DFT results

crystal  space group  system  theory  remark  bulk modulus B0 [GPa]  measured
Sn4SiGe3N8  P1  -  MACE-MPA-0 (machine-learned potential)  -  38  -
orthorhombic ordered Mg₀.₅Zn₀.₅Se  Pmn2₁, #31  -  WC  -  55  -
hexagonal InTaC₂  P6₃mc, #186  -  PET-OMAD-S (machine-learned potential)  -  148  -
B2 MgAg  Pm3̄m, #221  -  DFT-r2SCAN  -  72  bulk modulus 65.5 GPa (beta', single crystal, 300 K, from single-crystal elastic constants)
rhombohedral PtCuOSe  R3m, #160  -  PET-OMat-S (machine-learned potential)  -  118  -
trigonal Al₃PAsSb  P3m1, #156  -  DFT-r2SCAN  -  71  -
Ca3GeO  Pm-3m  on the lattice of Ca3PbO  MACE-MPA-0 (machine-learned potential)  -  47  -
tetragonal Pb₄SeSTe₂  P4/mmm, #123  -  PET-OMAD-S (machine-learned potential)  -  46  -
cubic Fe  Fm3̄m, #225  -  DFT-r2SCAN  doubtful  319  Fe (bcc, Im-3m): bulk modulus 160 GPa
ZrSnH4  R-3m  -  MACE-MPA-0 (machine-learned potential)  -  96  -
Ga4TeSe2S  P3m1  P3m1 order with 12% unlike pairs  MACE-MPA-0+D3(BJ) (machine-learned potential)  -  31  -
bcc Rb  -  -  PET-OMat-S (machine-learned potential)  -  4  bulk modulus 3 GPa
cubic GaBi  F4̄3m, #216  fixed GaSb cell  DFT-PBEsol  -  67  -
Cu  Fm-3m  -  DFT (LDA)  -  189  bulk modulus 137 GPa (300 K)
cubic KTaO₃  Pm3̄m, #221  -  DFT-PBEsol  -  204  bulk modulus 230 GPa
trigonal Co₂VSi₆  P3̄m1, #164  -  PET-OMat-S (machine-learned potential)  -  144  -